Calculations on Fe₆Ga₂GeAsTe₆ [P3m1, trigonal] with r2SCAN meta-GGA yield a bulk modulus of 30 GPa. With r2SCAN meta-GGA, we obtain for ordered Ba₀.₅Sr₀.₅Si₂ [P3̄m1, trigonal] a bulk modulus of 57 GPa. Calculations on Tl₂Zn₃Te₄ [C2/c, monoclinic] with r2SCAN meta-GGA yield a bulk modulus of 33 GPa. Calculations on LiBeP [Pnma, orthorhombic] with r2SCAN+rVV10 yield a bulk modulus of 79 GPa. With r2SCAN meta-GGA, we obtain for zircon-type TaBO₄ a bulk modulus of 299 GPa. With r2SCAN meta-GGA, we obtain for RbSiAsTe [P63mc] a bulk modulus of 23 GPa. With r2SCAN meta-GGA, we obtain for CaScC [R3m, rhombohedral] a bulk modulus of 44 GPa. Calculations on LiSc₃O₃N [Pm3̄m, cubic] with r2SCAN meta-GGA yield a bulk modulus of 191 GPa.